{"formula": "single Ga atom adsorbed on the bare (001) surface of W2N in the tetragonal β-Mo2N structure", "xc": "RPBE", "remark": "the same calculation in r2SCAN+rVV10 missed its lab check on metal adatoms; the surface is metastable, as it has a lower form", "adsorption energy referenced to the isolated gas-phase atom (negative if bound) [eV]": -3.090}
{"formula": "a single Ge adatom on bare α-quartz SiO2(0001), closed by siloxane bridges", "xc": "HSE06+D3(BJ)//r2SCAN+rVV10", "remark": "not checked against measurements", "adsorption energy referenced to the isolated gas-phase atom (negative if bound) [eV]": -0.436}
{"formula": "a single Sb adatom on bare α-Al2O3(0001)", "xc": "rev-vdW-DF2", "remark": "not checked against measurements", "adsorption energy referenced to the isolated gas-phase atom (negative if bound) [eV]": -1.233}
{"formula": "single silicon adatom on a bare MgO(100) surface", "xc": "rev-vdW-DF2", "remark": "not checked against measurements", "adsorption energy referenced to the isolated gas-phase atom (negative if bound) [eV]": -1.989}